* Ca2Ag3TaO6 (C2/m), electrons: HSE06 + SOC Seebeck coefficient at 600 K (doping 1e+18 per cm³) -535 μV/K, Seebeck coefficient at 600 K (doping 1e+19 per cm³) -339 μV/K, Seebeck coefficient at 600 K (doping 1e+20 per cm³) -157 μV/K, Seebeck coefficient at 600 K (doping 1e+21 per cm³) -59 μV/K